Computed values

HSE06 on r2SCAN geometries run on a-GaZnO (Ga:Zn = 5:1), Ga atom (bonded to 4 O; 3.22 Å from the defect) at an O vacancy with one H 2.1 Å away (charge -1; as H on metal; the missing O was bonded to 3 Ga; the metals nearest to the vacant site are Ga at 1.5 Å, Ga at 1.6 Å, Ga at 2.1 Å, Ga at 3.2 Å and Zn at 3.3 Å) (remark: such values missed their lab check; a learned potential made the glass; metals trap two of the electrons; the sign means little, as η is near 1) finished: quadrupole coupling C_Q of ⁷¹Ga = 16.3 MHz
PBEsol ΔSCF on r2SCAN+rVV10 geometries run on bare (010) β-Ga₂O₃, C atom (bonded to O and Mo; one of 5 alike) of intact adsorbed Mo(CO)6, adsorbed at a surface density of 0.73 × 10¹⁴ per cm² (remark: not checked against measurements; the surface is metastable, as it has a lower form; less sure, as electrons probably drifted into a level that the hole pulls down) finished: core-level C 1s binding-energy shift (relative to C bonded to O and Mo in gaseous hexacarbonylmolybdenum) = -0.10 eV
r2SCAN+rVV10 run on aniline adsorbed on α-quartz SiO2(0001) with 9.7 F per nm², coverage 0.70 per nm², intact finished: net Bader charge on the adsorbate = 0.09 e, vacuum level shift on adsorption = -0.88 eV
r2SCAN with a full core hole run on amorphous In-Ga-Zn-O (In:Ga:Zn = 3:1:2), O atom (of a hydroxyl; neighbours Zn at 1.99 Å (which has 4 O), In at 2.16 Å (6 O), Ga at 2.30 Å (5 O); H at 0.973 Å; 0.97 Å from the defect) at interstitial H (charge +1; as a hydroxyl; nearest metals Zn at 2.5 Å, In at 2.7 Å, Ga at 2.8 Å, Ga at 3.0 Å and In at 3.1 Å) (remark: such values missed their lab check; a learned potential made the glass; the structure isn't a minimum in HSE06) finished: shift of the onset of the O K-edge absorption (relative to the same atom without the defect) = 2.31 eV, shift of the centroid of the O K-edge absorption (relative to the same atom without the defect) = 0.66 eV
r2SCAN meta-GGA run on amorphous In-Ga-Zn-O (In:Ga:Zn = 2:1:3), Ga atom (bonded to 4 O; 3.21 Å from the defect) at an O vacancy holding one H (charge +1; as H on metal; the missing O was bonded to 2 In, 1 Ga and 1 Zn; nearest metals Ga at 1.7 Å, In at 2.2 Å, In at 2.5 Å, Zn at 2.5 Å and Ga at 3.2 Å) (remark: not checked against measurements; a learned potential made the glass; without the cell's charged background, about 0.2 eV higher per unit of positive charge; with the core hole its sign may differ) finished: initial-state Ga 1s binding-energy shift (relative to its element's mean in the defect-free film) = 0.34 eV, initial-state Ga 1s binding-energy shift (relative to the same atom without the defect) = 0.15 eV
r2SCAN meta-GGA run on InP (F-43m, no. 216), substitutional O on the P site at the In-core 30° Shockley partial, Burgers vector 1/6⟨112⟩, line along ⟨110⟩, glide plane (111), core structure: glide set, with its core atoms paired along the line, one defect per 16.7 Å of line finished: distance from O to its nearest atom (in the bulk, charge +1) = 2.35 Å, Löwdin charge of O (in the bulk, charge +1) = -0.72 e
r2SCAN meta-GGA run on antipolar Pbca phase of ZrO₂ with 12.5% Ce substitution on the cation sublattice, polar-phase (111) in-plane lattice, ε_∥ = 0%, this phase in its lowest-energy epitaxial orientation, single quasirandom Zr₂₈Ce₄O₆₄ supercell (remark: not checked against measurements) finished: theoretical band gap (counting any defect levels) = 2.34 eV
RPBE//r2SCAN+rVV10 run on 4H polytype SiC(11-20), adsorbed Br coverage 7.5 nm⁻² on the initially clean surface, removal of one surface atom as SiBr4(g), 1.07 nm² supercell (remark: not checked against measurements; an upper bound) finished: removal energy (at the easiest site found, with any ligands taken from the surface) = 0.16 eV
r2SCAN+rVV10 run on initially bare Ir(111), after adsorbing 11.8 O per nm², removal of one surface atom as IrO2(g), 0.76 nm² cell (remark: not checked against measurements; a rebuilt layer, which a real surface needn't reach; an upper bound) finished: removal energy (at the easiest site found, with any ligands taken from the surface) = 5.01 eV
r2SCAN ΔSCF on r2SCAN+rVV10 geometries run on OH-terminated m-HfO₂(001) (7.6 bridging OH nm⁻²), Zn atom (in C2H5Zn; bonded to C, and to 3 O of the surface) of the adsorbed product of the step O-H* + ZnEt2 → O-ZnEt* + C2H6, adsorbed at a surface density of 0.95 × 10¹⁴ per cm² (remark: not checked against measurements; the product may have lower forms) finished: core-level Zn 2p3/2 binding-energy shift (relative to Zn bonded to 2 C in gaseous ZnEt2) = -2.06 eV, initial-state part of the Zn 2p3/2 shift (relative to Zn bonded to 2 C in gaseous ZnEt2) = -1.07 eV, final-state (screening) part of the Zn 2p3/2 shift (relative to Zn bonded to 2 C in gaseous ZnEt2) = -0.99 eV
binary-encounter-Bethe (BEB) theory on G0W0 levels//ωB97X-D3(BJ) run on gaseous ZrCl2(NH2)2, name: diamidodichlorozirconium (remark: not checked against measurements) finished: electron-impact ionization rate coefficient (Maxwellian electrons, kT = 2 eV) = 4.1e-16 m³/s, electron-impact ionization rate coefficient (Maxwellian electrons, kT = 3 eV) = 3.6e-15 m³/s, electron-impact ionization rate coefficient (Maxwellian electrons, kT = 5 eV) = 2.4e-14 m³/s, electron-impact ionization rate coefficient (Maxwellian electrons, kT = 10 eV) = 1.2e-13 m³/s
RPBE//rev-vdW-DF2 run on HCN(ads) → CH(ads) + N(ads) on tetragonal WSi₂(112) (Si termination, Si precoverage 14.5 nm⁻²), supercell area of 1.24 nm² (remark: not checked against measurements; an adsorbed state may be short-lived; the search may have missed a lower arrangement of the layer) finished: reaction energy (each species adsorbed separately) = -1.74 eV